Compound & Symmetry & Functional & Formation enthalpy [eV atom⁻¹] \\
\hline
La2PbSbTe2 & P-4m2, tetragonal & DFT-r2SCAN & -1.36 \\